Calculated properties

| Compound | Space group | Method | Result |
|---|---|---|---|
| PtZn3 | I4/mmm | r2SCAN | calculated band gap including spin-orbit coupling 0.00 eV |
| Ca4NiO6 | R-3c | r²SCAN+U and r²SCAN | frequency of the most intense Raman mode 579 cm⁻¹; area percentage of the strongest Raman peak 38; absolute Raman scattering efficiency of the strongest line 2100 ×10⁻⁹ per cm per sr; Raman efficiency (total) 5500 ×10⁻⁹ per cm per sr; Tr(ε∞)/3 4.96 |